When the reaction Cu* + 2 Cl* + 2 NH3(g) → Cu vacancy + Cu(NH2)2(g) + 2 HCl(g) at a top Cu atom (originally bonded to 4 Cl) on CuCl2(001) (1.67 nm² cell) is calculated with r2SCAN+rVV10 (remark: this method missed its lab check on which materials etch; a lower magnetic state may exist), the overall reaction energy per atom removed is 5.05 eV.
We ran PBE0-D3(BJ)/SMD//B3LYP-D4 with no outer waters and a literature proton hydration energy on the acid dissociation [Pb(C2H7NO)(H2O)4]²⁺ ⇌ [Pb(C2H7NO)(OH)]⁺ + 3 H2O + H⁺ in water (ligand, in any protonation state: ethanolamine) (remark: the same calculation in ωB97M-V/SMD missed its lab check; the method's mean absolute error on like measurements is 4.1 log units) and found that its pKa at 25 °C is 6.4.
When an ordered monolayer of the carboxylic acid C8H8O2 (R-COOH → RCOO* + ½ H2, R = benzyl) on bare Al(111) (4.84 molecules per nm², 2 per cell) is calculated with optB88-vdW on rev-vdW-DF2 geometries (remark: this kind of calculation missed its lab check; such changes were mostly too negative; noisy by about 0.05 eV; a thicker slab binds a little more weakly), the change in work function on coating is -1.40 eV.
When the Cu_Ge defect in rutile germanium dioxide (P4_2/mnm, no. 136) (charge +1, spin 2, about C2v symmetry, nucleus: Cu with 6 O at 1.90 to 1.98 Å, part of the defect and with the most spin) is calculated with DD-PBE0 on HSE06 geometries, the net spin on the atom (in its Voronoi cell) is 1.120 electrons.
When the transition state for diffusion of B into the Al/Rh-terminated RhAl(110) surface (1.3 B atoms/nm², between its most stable site on the surface and that up to 2.15 Å deep) is calculated with rev-vdW-DF2 (remark: run without spin, though it may be magnetic), the largest displacement of a host atom is 0.57 Å and the strain energy of the host lattice is 1.35 eV.
We ran r2SCAN ΔSCF on an In atom (neighbours O at 2.02, 2.03, 2.10 and 2.10 Å; nearest metal Ga at 3.14 Å; 2.27 Å from the defect) at an O vacancy (charge +2; the missing O was bonded to 3 In and 1 Ga; nearest metals In at 2.3 Å, Ga at 2.4 Å, In at 2.5 Å, In at 3.2 Å and Ga at 3.5 Å) in amorphous In-Ga-O with In:Ga = 2:1 (remark: not checked against measurements; a learned potential made the glass; without the cell's charged background, about 0.2 eV higher per unit of positive charge) and found that its core-level In 3d binding-energy shift (relative to its element's mean in the defect-free film) is 0.68 eV.
When a surface Ti atom (bonded to 8 Si, and to O of the adsorbate; level with the adsorbate-free surface's top heavy atom; one of 2 alike) beside intact adsorbed SO2 on clean C54 TiSi2(001) surface (adsorbed at an areal density of 0.64/nm²) is calculated with r2SCAN on r2SCAN+rVV10 geometries (remark: the thin slab distorts; the surface is metastable, as it has a lower form; at best metastable, as a reacted form is lower), the Bader charge of Ti (ground state) is 1.28 e, the Bader charge of Ti (with the core hole, counting its charge) is 0.88 e and the range of the initial-state Ti 2p3/2 shifts over the like atoms (highest less lowest) is 0.18 eV.
When cleavage through a sheet of Al on Cu sites in the (100) plane of copper (Cu) (Fm-3m, no. 225) (Γ_Al = 3.92 nm⁻² (1 per 4 primitive 2D cells), cell charge q = 0, cleaved between atomic planes spaced by 1.79 Å) is calculated with PBEsol on rescaled r2SCAN geometries (remark: not checked against measurements), the relaxed work of separation (both faces together) is 3.57 J/m².
We ran r2SCAN+rVV10//rev-vdW-DF2 on the reaction CoCp(CO)2* → Co(CO)2* + (Cp)* on Co/Si-terminated CoSi(100) precovered with 14.1 Si per nm² (in-plane cell area 1.56 nm²) (remark: the same calculation in rev-vdW-DF2 missed its lab check on clean surfaces' barriers; the barrier may be too high, as the path starts above the reactants' lowest state; the surface itself rearranges; DFT didn't follow the whole path; the slab's lower magnetic state isn't used) and found that its energy of the transition state relative to the gas-phase reactant is -0.77 eV.
When the V_As–O_As center in zinc-blende gallium arsenide (F-43m, no. 216) (net magnetization 1 μB (q = +1), 0 μB (q = 0), metastable geometry for q = +1) is calculated with r²SCAN (remark: one charge is never the lowest (negative U); one vibration describes it poorly; from an extrapolated curve; such barriers missed their lab check, and real ones can be far lower), the classical capture barrier from the configuration-coordinate curves (hole capture at charge 0) is 0.05 eV and the Marcus capture barrier (hole capture at charge 0) is 0.01 eV.
We ran RPBE on rescaled r2SCAN geometries on a free-standing 1.85 nm thick (111) film of titanium aluminide (TiAl) (P4/mmm, no. 123) (8 atomic layers thick, indices refer to the four-atom unit cell) (remark: a lower magnetic state may have been missed; functionals differ widely on its moments) and found that its density of states at the Fermi level is 0.876 states/(eV atom).
When the Ag(001)/P4mm-PbZr0.5Ti0.5O3(001)/Ag(001) junction in short circuit (16 cation planes thick, ending in (Zr,Ti)O2 below and PbO above, ordered alloy, fcc Ag strained to fit the film, single domain, polarized away from the top interface) is calculated with PBEsol with a finer k-mesh on r2SCAN+rVV10 geometries (remark: the same calculation in HSE06 missed its lab check; an interface reacted; a band edge may be pinned at the Fermi level), the electron barrier (interface that the polarization points away from) is 1.31 eV, the electron barrier (interface that the polarization points toward) is 0.12 eV, the hole barrier (interface that the polarization points away from) is 1.09 eV and the hole barrier (interface that the polarization points toward) is 2.29 eV.
When the reaction Hf-O + CH3OH → Hf-OCH3 + H-O of one molecule with one Hf-O bond in HfSiO4 glass (at a typical 2.02 Å bond making Hf–O–Hf angles of 113° and 147°, target Hf bonded to 6 O, leaving O to 3 Hf) is calculated with rev-vdW-DF2 on r2SCAN+rVV10 geometries (remark: barely checked against measurements; a learned potential made the glass; other bonds change too; probably about 0.2 eV too low, to judge by coupled cluster on molecules; the search is unsure in glasses with a metal; the attacked bond doesn't fully break), the transition-state energy (relative to the free gas and the empty glass) is 1.10 eV.
When the gas-phase ligand exchange MgCp2 + Al(CH3)3 → Mg(CH3)Cp + Al(CH3)2Cp is calculated with ωB97M-V//ωB97X-D3(BJ) (remark: not checked against measurements), the reaction enthalpy at 298 K is 74.8 kJ/mol, the Gibbs energy of reaction at 100 °C and 1 bar is 68.1 kJ/mol, the Gibbs energy of reaction at 200 °C and 1 bar is 66.4 kJ/mol, the Gibbs energy of reaction at 300 °C and 1 bar is 64.6 kJ/mol and the Gibbs energy of reaction at 400 °C and 1 bar is 62.8 kJ/mol.
When cyclo[C(CHCH2)CHCHCHCH] adsorbed on Al-terminated NiAl(100) is calculated with r2SCAN+rVV10//rev-vdW-DF2 (remark: the same calculation in rev-vdW-DF2 missed its lab check), the formation energy (against CH4(g) and H2(g)) is 5.84 eV.
When the gas-phase dissociative electron attachment e⁻ + TiCl4(py) → TiCl3(py) + Cl⁻ (py: pyridine) is calculated with B2GP-PLYP-D3(BJ)//ωB97X-D3(BJ) (remark: not checked against measurements), the thermochemical threshold energy at 0 K is -0.29 eV.
When the Ta_Hf–Sr_Hf center in m-hafnium oxide (ground-state structure at each charge state q) is calculated with HSE (remark: the supercell may bias an open shell's anisotropy; not checked against measurements), the transition level above the valence band top at a hydrostatic volume change of -1.5% (-1/-2) is 5.065 eV, the transition level above the valence band top at a hydrostatic volume change of +1.5% (-1/-2) is 4.980 eV, the transition level above the valence band top at -2% biaxial strain in the (001) plane (-1/-2) is 5.201 eV, the transition level above the valence band top at +2% biaxial strain in the (001) plane (-1/-2) is 4.902 eV, the transition level above the valence band top at -1% strain under uniaxial stress along [100] (-1/-2) is 5.062 eV and the transition level above the valence band top at +1% strain under uniaxial stress along [100] (-1/-2) is 4.967 eV.
When a surface Si atom (bonded to 3 Ge, and to N of the adsorbate; 0.4 Å below the adsorbate-free surface's top heavy atom) beside reacted HfCp(NMe2)3 (split into C9H17HfN2 (on Ge) and C2H6N (on Si)) on clean Si0.5Ge0.5(100)-p(2×2) with buckled dimers (adsorbed at an areal density of 0.82/nm²) is calculated with r2SCAN ΔSCF on r2SCAN+rVV10 geometries (remark: its lab check passed, but had no case like this; one random arrangement of the alloy; other products may be lower), the core-level Si 2p3/2 binding energy (from the vacuum level of the adsorbate-free surface, calibrated to one measured line) is 104.58 eV, the core-level Si 2p3/2 binding-energy shift (relative to the substrate's own line) is 0.37 eV, the initial-state part of the Si 2p3/2 shift (relative to the substrate's own line) is 0.16 eV and the final-state (screening) part of the Si 2p3/2 shift (relative to the substrate's own line) is 0.21 eV.
We ran LAK on r2SCAN geometries on a Zn atom (bonded to 4 O at 1.94 to 2.05 Å) in amorphous In-Zn-O with In:Zn = 1:3 (quenched sample no. 7, free of defects) (remark: such values missed their lab check; a learned potential made the glass; the sign means little, as η is near 1) and found that its quadrupole coupling C_Q of ⁶⁷Zn is -15.9 MHz.
When the reaction NH3 → NH2* + H* (dissociative adsorption) on clean (0001) surface of Co (A = 0.84 nm² per surface cell) is calculated with transition-state theory on rev-vdW-DF2//r2SCAN+rVV10 (remark: r2SCAN+rVV10 missed its lab check on barriers), the log10 of the rate of crossing the barrier in s⁻¹ (from the gas at 1 Torr, per free site, 200 °C) is 0.6, the log10 of the rate of crossing the barrier in s⁻¹ (from the gas at 1 Torr, per free site, 300 °C) is 1.0, the log10 of the rate of crossing the barrier in s⁻¹ (from the gas at 1 Torr, per free site, 400 °C) is 1.2, the log10 of the rate constant of crossing the barrier in s⁻¹ (from the adsorbed state, 100 °C) is -0.9, the log10 of the rate constant of crossing the barrier in s⁻¹ (from the adsorbed state, 200 °C) is 1.8 and the log10 of the rate constant of crossing the barrier in s⁻¹ (from the adsorbed state, 300 °C) is 3.7.
When the Ge_Y defect in cubic yttrium oxide (charge 0, spin 1/2, on the Y site with 6 O at a mean 2.28 Å, about C3 symmetry, nucleus: O with 1 Ge at 1.89 Å and 3 Y at 2.35 to 2.46 Å, 1.89 Å from the atom with the most spin, mean of 3 alike) is calculated with r2SCAN on HSE06 geometries (remark: this charge is never the stable one), the quadrupole coupling eQVzz/h of ¹⁷O is -4.89 MHz and the net spin on the atom (in its Voronoi cell) is 0.084 electrons.
When the Cr_Mg defect in Mg1 O2 Zn1 (Pmc2_1, no. 26) (alloy with ordered site occupancies) is calculated with DD-RSH-CAM (remark: this method missed its lab check on levels), the emission width at 300 K (electron capture at charge +2) is 0.93 eV.
We ran binary-encounter-Bethe (BEB) theory on Hartree-Fock orbitals with an ωB97M-V threshold on gaseous SeMePh (name: methyl(phenyl)selenium) (remark: not checked against measurements) and found that its total electron-impact ionization cross section at 50 eV is 18.8 Å², its total electron-impact ionization cross section at 70 eV is 19.6 Å², its total electron-impact ionization cross section at 100 eV is 18.8 Å², its total electron-impact ionization cross section at 200 eV is 14.6 Å², its total electron-impact ionization cross section at 500 eV is 8.43 Å² and its total electron-impact ionization cross section at 1000 eV is 5.08 Å².
When the Ru(dmbd)(CO)3* → Ru(CH3C(CH2)C(CH2)CH2)(CO)3* + H* step on a ruthenium(10-15) surface precovered with 5.9 CO per nm² (1.69 nm² cell, dmbd: 2,3-dimethylbutadiene) is calculated with rev-vdW-DF2, the C-H distance in the transition state (breaking bond) is 1.49 Å, the magnitude of the transition state's imaginary frequency (rigid slab) is 884 cm-1, the net Bader charge on the adsorbate in the transition state is -0.91 e and the zero-point correction to the forward barrier is -0.14 eV.